First-principles data

1. Si, Sn_Si-C_i associate, q = -1, point group Cs: DFT (r2SCAN) (remark: the defect has a further local mode, which wasn't calculated) mean C–Si distance over 3 neighbors of the defect C atom in a 64-site cell with one k-point 1.775 Å, total magnetic moment (spin contribution) 1 μ_B